[HSE] SbP5O14 [Pnma, No. 62], N substituting for O (N_O), 8d: 0.12, 0.5, 0.68: acceptor ionization energy (−/0) = 1.01 eV, acceptor level (−/0) below Ec = 5.31 eV
[HSE] Zn8Se7S [F-43m], Zn vacancy, site 16e at 0.62 0.62 0.62: transition level (0/2+) above Ev = 0.29 eV, transition level (0/2+) below Ec = 2.17 eV, acceptor ionization energy (−/0) = 0.57 eV, acceptor level (−/0) below Ec = 1.89 eV, double acceptor level (2−/−) above Ev = 0.75 eV, double acceptor level (2−/−) below Ec = 1.71 eV
[r2SCAN with HSE06 band edges] sodium lanthanum gallium sulfide (NaLaGa4S8) [Fddd, No. 70], Mg substituting for Na (Mg_Na), at the chemical potential limit most favorable to the defect: defect formation energy with EF halfway between the VBM and CBM = 0.60 eV
[r2SCAN+rVV10 with HSE06 band edges] Ba2YAlSe5 [P-1], K on Ba's site, site 2i at 0.13 0.48 0.29 (remark: further charges may be stable): zero-phonon line for electron capture in charge state 0 = 2.11 eV, E_rel (e⁻ capture at q = 0) = 0.61 eV, average vibrational quantum for electron capture by a centre of charge 0 = 23 meV, HR factor S, lower limit (e⁻ capture, charge state 0) = 26.3, classical electron capture barrier ΔEb (initial charge 0) = 0.94 eV, luminescence band maximum for radiative capture of an electron by the defect with charge 0 = 1.51 eV